Calculated properties

Q: What does PBEsol give for the MoNb2Ni(110) surface (space group #123) (6.8 Å film)?
A: The DOS near EF (about ±0.2 eV) is 1.005 states/eV per atom.

Q: What does HSE06 give for the Al2CNTa4(11-20) surface (space group #164) (6.0 Å film)?
A: The work function Φ is 3.77 eV.

Task: estimate the PET-OMat-S (machine-learned potential) result for neutral mercury on the magnesium site (Hg_{Mg}) in Hg3MgSe2Te2 (space group #35) (32-atom cell, from the pure elements).
Answer: defect formation enthalpy ΔHf 1.71 eV

Q: What does PBEsol give for Mo2TaW (space group #123)?
A: The DOS near EF (about ±0.4 eV) is 0.475 states/eV per atom.

Q: What does r²SCAN+SOC give for the L12 In3Yb(111) surface (7.9 Å film)?
A: The E_surf is 0.77 J m-2.

Task: estimate the rev-vdW-DF2 result for La2P2PdPt (space group #187).
Answer: DOS near EF (about ±0.4 eV) 0.382 states/eV per atom

Task: estimate the MACE-MPA-0 (machine-learned potential) result for BaN2O4SrTa2 (space group #8).
Answer: formation energy per atom -2.49 eV/atom

Task: estimate the r²SCAN+D3(BJ)-ATM result for tellurium on the zinc site (Te_{Zn}) (site 2 of 3) in 6H-zinc sulfide (space group #186) (1 in 24).
Answer: substitution energy E_sub 4.38 eV

Q: What does HSE06 give for sodium on the nickel site (Na_{Ni}) in fluorite-type nickel disilicide (1 in 8)?
A: The DOS near EF (about ±0.4 eV) is 0.196 states/eV per atom.

Q: What does MACE-MPA-0 (machine-learned potential) give for TaNb2VN4 (space group P3m1)?
A: The bulk modulus is 327 GPa.

Task: estimate the sX-LDA result for the Cd4Se2Te3Zn(010) surface (space group #44) (8.8 Å film).
Answer: E_vac − E_VBM 5.93 eV

Q: What does HSE06 give for neutral interstitial oxygen (O_{i}) in La2LuO6Y (space group #146) (30-atom cell, from the pure elements)?
A: The defect formation enthalpy ΔHf is 0.56 eV.

Task: estimate the SevenNet-0 (machine-learned potential) result for the Ag3Pt2(101) surface (space group #139) (5.5 Å film).
Answer: E_surf 1.33 J m-2

Q: What does LDA give for the AsB4P2Sb(11-20) surface (space group #160) (8.4 Å film)?
A: The E_vac − E_VBM is 5.24 eV.

Task: estimate the r²SCAN result for the (100) surface of Zr2TiGeO8 (space group Cmmm) (9.9 Å film).
Answer: E_vac − E_VBM 7.85 eV

Task: estimate the r²SCAN result for C2Ge2Sc3Zr (space group #156).
Answer: unit-cell parameter a 3.332 Å and length of lattice vector c 13.82 Å

Q: What does PET-OMAD-S (machine-learned potential) give for zinc on the aluminum site (Zn_{Al}) (site 4 of 5) in Al5CuTi4 (space group #156) (1 in 20)?
A: The substitution energy E_sub is 0.34 eV.

Task: estimate the PBEsol result for zirconium on the neptunium site (Zr_{Np}) in Ni2Np (space group #12) (1 in 12).
Answer: substitution energy E_sub -1.06 eV

Q: What does GAM give for AgHf (space group #129)?
A: The formation energy per atom is 0.03 eV/atom.

Task: estimate the r²SCAN result for AsAuTe (space group #12).
Answer: unit-cell parameter a 11.81 Å, b 3.858 Å, length of lattice vector c 6.961 Å, calculated density 8.623 g/cm3, average nearest-neighbor distance ⟨dNN⟩ 2.555 Å and lattice angle β of the conventional cell 104.1 degrees

Q: What does HSEsol give for Ca2InRh4Sb3 (space group #115)?
A: The DOS near EF (about ±0.4 eV) is 0.444 states/eV per atom.

Task: estimate the r²SCAN+SOC result for neutral copper on the arsenic site (Cu_{As}) (site 2 of 3) in As5Cu6Sr2 (space group #139) (26-atom cell).
Answer: DOS near EF (about ±0.4 eV) 0.275 states/eV per atom

Task: estimate the r²SCAN+rVV10 result for a nanosheet of S9SeSn4Ti (space group #8) (2 layers).
Answer: calculated smallest valence-to-conduction band gap at the same k-point 0.884 eV

Q: What does HSEsol give for the AgY5(110) surface (space group #123) (10.0 Å film)?
A: The DOS near EF (about ±0.2 eV) is 1.382 states/eV per atom.

Q: What does BEEF-vdW give for the AsBaSc(101) surface (space group #129) (11.9 Å film)?
A: The work function Φ is 2.54 eV.

Q: What does PBEsol give for the neutral titanium vacancy (Vac_{Ti}) (site 2 of 2) in N4Ti2VZr (space group #22) (32-atom cell)?
A: The DOS near EF (about ±0.4 eV) is 0.454 states/eV per atom, the net spin magnetisation per cell is 0.089 μ_B and the largest local magnetic moment (spin contribution) is 1.010 μ_B.

Q: What does PBEsol give for the Ac2CsF7(100) surface (space group #65) (11.6 Å film)?
A: The E_surf is 0.34 J m-2.

Q: What does HSE06 give for CsKMgS4Sn (space group #23)?
A: The cell volume per atom is 28.3 Å³/atom.

Q: What does PBEsol give for GaIrY (space group #62)?
A: The DOS near EF (about ±0.4 eV) is 0.576 states/eV per atom.

Q: What does LDA give for a neutral Si vacancy (next to 2 Hf, 4 Pt and 2 Si) in HfMoPt4Si6 (space group Pm) (24-atom cell, from the pure elements) (remark: doubtful: it includes the strain energy of another functional's geometry)?
A: The defect formation enthalpy ΔHf is 2.70 eV.

Task: estimate the LDA result for nitrogen on the sulfur site (N_{S}) in Cu2GeS2Te (space group #44) (1 in 10) (remark: doubtful: it includes the strain energy of another functional's geometry).
Answer: substitution energy E_sub 1.47 eV

Q: What does r²SCAN+D3(BJ) give for cadmium on the silver site (Cd_{Ag}) in AgCN4H4 (space group #2) (1 in 4)?
A: The substitution energy E_sub is 0.36 eV.